Computed values

compound	case	method	remark	nearest-neighbor Sb-O distance (charge state +1) [Å]	Sb displacement from the ideal lattice site, charge state +1 [Å]	nearest-neighbor Sb-O distance (charge state -1) [Å]	Sb displacement from the ideal lattice site, charge state -1 [Å]	nearest-neighbor Sb-O distance (charge state -3) [Å]	Sb displacement from the ideal lattice site, charge state -3 [Å]
zircon (ZrSiO<sub>4</sub>)	Sb<sub>Si</sub> defect	DD-RSH-CAM	this charge state isn't settled	1.82	0.00	1.97	0.50	1.96	0.56